First-principles data

| crystal | space group | system | method | remark | result |
|---|---|---|---|---|---|
| monoclinic Zn2Hg2SeTe3 | #8 | - | GGA-PBEsol | - | cell parameter a 7.566 Å; cell length b 4.376 Å; c-axis lattice parameter 14.43 Å; ρ_calc 6.908 g/cm^3; average nearest-neighbor distance ⟨d_NN⟩ 2.644 Å; mean Se–neighbor distance (4 nearest neighbors) 2.668 Å |
| Ba3NiO4 | R-3c | Co substituting for Ni, 1 in 4 | HSE06 | doubtful: it includes the strain energy of another functional's geometry | energy of substitution -0.4 eV |